Calculated properties

We ran ωB97X-D3(BJ) on gaseous MoCpMe(CO)3⁺ (doublet, cation of: tricarbonyl(cyclopentadienyl)(methyl)molybdenum) and found that its cyclopentadienyl ligand spin population from Hirshfeld analysis is 0.04, its CH3 spin population (Hirshfeld) is 0.03, its min. Hirshfeld spin on one CO ligand is 0.08 and its highest spin population of a single coordinated CO from Hirshfeld analysis is 0.09.